1. Ta7CrN8 (space group P-3m1): SevenNet-l3i5 (machine-learned potential) lowest optical phonon frequency at Γ (imaginary shown as negative) -242.2 cm-1
2. rutile-type zirconium oxide, under biaxial strain of -2.25% in the (001) plane: DFT (PBEsol) lowest optical phonon frequency at Γ (imaginary shown as negative) 55.97 cm-1, one-third of the trace of the high-frequency dielectric tensor 5.196, polarization-averaged long-wavelength refractive index 2.279, extraordinary minus ordinary refractive index 0.134; vs expt.: unstrained ZrO2 (phase not stated): electronic permittivity = 4.8 (from refractive index squared), refractive index = 2.13, size of the birefringence = 0.07
3. beta-tin (space group I4₁/amd): DFT (PBEsol) lowest optical phonon frequency at Γ (imaginary shown as negative) 42.23 cm-1
4. InGaPSb (space group Pmm2), under biaxial strain of -2.4% in the (001) plane: DFT (PBE) lowest optical phonon frequency at Γ (imaginary shown as negative) 48.08 cm-1
5. Ge₂SnSe₂Te (space group Imm2): PET-OMat-S (machine-learned potential) lowest optical phonon frequency at Γ (imaginary shown as negative) -92.09 cm-1
6. IrNiSi (space group F4̄3m): PET-OMat-S (machine-learned potential) lowest optical phonon frequency at Γ (imaginary shown as negative) 176.7 cm-1
7. HfTi₂SiO₈ (space group Pmm2): MACE-MPA-0 (machine-learned potential) lowest optical phonon frequency at Γ (imaginary shown as negative) -109.3 cm-1
8. Li₆NBi (space group P6̄m2): PET-OMat-S (machine-learned potential) lowest optical phonon frequency at Γ (imaginary shown as negative) -218.2 cm-1
9. Mg₂Cd₂SeTe₃ (space group Amm2): PET-MAD-S 1.6 (machine-learned potential) lowest optical phonon frequency at Γ (imaginary shown as negative) 29.76 cm-1
10. wurtzite lithium chloride, -0.8% [0001] uniaxial strain: DFT (PBE) lowest optical phonon frequency at Γ (imaginary shown as negative) 75.45 cm-1, one-third of the trace of the high-frequency dielectric tensor 2.461; vs expt.: unstrained LiCl (phase not stated): electronic permittivity = 2.78 (4 K)
11. Sn₂CO₂, two-dimensional structure, +6% in-plane biaxial strain: WC lowest optical phonon frequency at Γ (imaginary shown as negative) 114.8 cm-1
12. Cu₂Al₃ (space group P3̄m1), under biaxial strain of -0.8% in the (0001) plane: EAM (force field) lowest optical phonon frequency at Γ (imaginary shown as negative) 109.4 cm-1